At the r²SCAN+rVV10 shifted to the HSE06 gap level, YIn₄Br₇ (C2/m) shows a refractive index in the long-wavelength limit of 2.23, a clamped-ion dielectric permittivity ε(∞) of 4.99, a refractive index at 589 nm of 2.40, an optical birefringence (λ → ∞) of 0.128, a birefringence Δn at 589 nm of 0.218 and a νd of 8.6.
According to r²SCAN+rVV10 shifted to the HSE06 gap, Al7Se10 (R32) has a refractive index in the long-wavelength limit of 2.35, a clamped-ion dielectric permittivity ε(∞) of 5.51, a refractive index at 589 nm of 2.46, an optical birefringence (λ → ∞) of 0.007, a birefringence Δn at 589 nm of 0.013 and a νd of 16.
According to r²SCAN+rVV10 shifted to the HSE06 gap, Cs₂KMg₂Br₇ (I4/mmm) has a refractive index in the long-wavelength limit of 1.76, a clamped-ion dielectric permittivity ε(∞) of 3.09, a refractive index at 589 nm of 1.79, an optical birefringence (λ → ∞) of 0.003, a birefringence Δn at 589 nm of 0.003 and a νd of 35.
At the r²SCAN+rVV10 shifted to the HSE06 gap level, Pb₄AtBr₇ (P3m1) shows a refractive index in the long-wavelength limit of 2.27, a clamped-ion dielectric permittivity ε(∞) of 5.16, a refractive index at 589 nm of 2.41, an optical birefringence (λ → ∞) of 0.080, a birefringence Δn at 589 nm of 0.096 and a νd of 12.
According to r²SCAN+rVV10 shifted to the HSE06 gap, BaBS₃ (P1) has a refractive index in the long-wavelength limit of 2.16, a clamped-ion dielectric permittivity ε(∞) of 4.66, a refractive index at 589 nm of 2.27, an optical birefringence (λ → ∞) of 0.342, a birefringence Δn at 589 nm of 0.416 and an absorption threshold for vertical transitions at α = 1 μm⁻¹ of 2.60 eV.
According to r²SCAN shifted to the HSE06 gap, SrMg₃TiN₄ (Cm) has a refractive index in the long-wavelength limit of 2.32, a clamped-ion dielectric permittivity ε(∞) of 5.37, a refractive index at 589 nm of 2.44, an optical birefringence (λ → ∞) of 0.102, a birefringence Δn at 589 nm of 0.131 and a νd of 13.
According to r²SCAN+U shifted to the HSE06 gap, ZnTi2(PO4)3 (R-3c) has a refractive index in the long-wavelength limit of 2.80, a clamped-ion dielectric permittivity ε(∞) of 7.84, a refractive index at 589 nm of 1.76, an optical birefringence (λ → ∞) of 2.161, a birefringence Δn at 589 nm of 0.339 and an absorption threshold for vertical transitions at α = 1 μm⁻¹ of 0.47 eV.
According to r²SCAN shifted to the HSE06 gap, AgCuF₅ (P1̄) has a refractive index in the long-wavelength limit of 2.36, a clamped-ion dielectric permittivity ε(∞) of 5.56, a refractive index at 589 nm of 3.56, an optical birefringence (λ → ∞) of 1.036, a birefringence Δn at 589 nm of 2.959 and an absorption threshold for vertical transitions at α = 1 μm⁻¹ of 2.15 eV.